Simulation summary

Compound	Case	Functional	Remark	Dissociation energy at 0 K [eV]
gas-phase dissociation SnEt3⁺ → SnEt2⁺ + C2H5	-	ωB97M-V//ωB97X-D3(BJ)	not checked against measurements	2.79
HfFCl⁺ formation from gaseous HfFCl2⁺ by neutral loss of Cl	-	ωB97M-V//ωB97X-D3(BJ)	not checked against measurements	4.89
the gas-phase dissociation BCl2(NHtBu)⁺ → BCl2 + NHtBu⁺ (rearranged)	-	ωB97M-V//ωB97X-D3(BJ)	not checked against measurements	1.23
the gas-phase dissociation triaz⁻ → (CH3)2CHNN⁻ (as loosely held pieces) + NiPr	parent molecule: the neutral radical of the 1,3-diisopropyltriazenido ligand	ωB97M-V//ωB97X-D3(BJ)	not checked against measurements	2.91
gas-phase fragmentation of precursor ion [Pd(CO)4]⁻ (a loose complex) to product ion [Pd(CO)3]⁻ by neutral loss of CO	-	ωB97M-V//ωB97X-D3(BJ)	not checked against measurements	0.08
Cl atom loss from gas-phase ZrCl4⁻ to give ZrCl3⁻	-	ωB97M-V//ωB97X-D3(BJ)	not checked against measurements; a ground state's spin is unsure	5.13
gas-phase dissociation Mo(NtBu)(OH)⁻ → Mo(OH)⁻ + NtBu	-	ωB97M-V//ωB97X-D3(BJ)	not checked against measurements	4.98
gas-phase dissociation C6F14⁻ (much stretched) → CF3CF2CFCF2CF2CF3⁻ + F	parent molecule: perfluorohexane	ωB97M-V//ωB97X-D3(BJ)	not checked against measurements	2.06
gas-phase dissociation Zr(allyl)Cl3⁻ → Zr(allyl)Cl2 + Cl⁻	-	ωB97M-V//ωB97X-D3(BJ)	not checked against measurements	2.50
the gas-phase dissociation GeF2Cl⁺ → GeFCl + F⁺	-	ωB97M-V//ωB97X-D3(BJ)	not checked against measurements	10.98
F atom loss from gas-phase AlF2Br⁻ to give AlFBr⁻	-	ωB97M-V//ωB97X-D3(BJ)	not checked against measurements	5.28
F atom loss from gas-phase CoF4⁻ to give CoF3⁻	-	ωB97M-V//ωB97X-D3(BJ)	not checked against measurements	3.38
WFCl2⁺ formation from gaseous WF2Cl2⁺ by neutral loss of F	-	ωB97M-V//ωB97X-D3(BJ)	not checked against measurements; a ground state's spin is unsure	5.06
gas-phase dissociation HfF4(OMe2)⁻ → HfF3(OMe2) + F⁻	-	ωB97M-V//ωB97X-D3(BJ)	not checked against measurements; the ion is at best metastable; a dipole-bound anion wouldn't show in this basis	3.37
gas-phase dissociation AsPhCl2⁻ → AsCl2 + Ph⁻	-	ωB97M-V//ωB97X-D3(BJ)	not checked against measurements	3.53
gas-phase fragmentation of precursor ion [CF3OCF3]⁻ (a loose complex) to product ion [CF3O]⁻ by neutral loss of CF3	parent molecule: bis(trifluoromethyl) ether	ωB97M-V//ωB97X-D3(BJ)	not checked against measurements	0.29